DFT results

Within PBE, the (100) facet of ordered Sc0.8Al0.2N (C2/m) (film thickness 4.5 Å) is found to have a computed band gap Eg of 0.00 eV.
A two-dimensional crystal of As2 S2 Se1 was studied in HSE06, where its computed band gap Eg equals 2.94 eV.
A sheet of Hf3ZrSe8 was studied in HSE06, where its computed band gap Eg equals 1.27 eV.
Experiment gives bulk AlN (wurtzite, P63mc) a band gap of 6.2 eV (300 K, direct). Within LDA, the (001) facet of B1 AlN (film thickness 8.1 Å) is found to have a computed band gap Eg of 3.75 eV.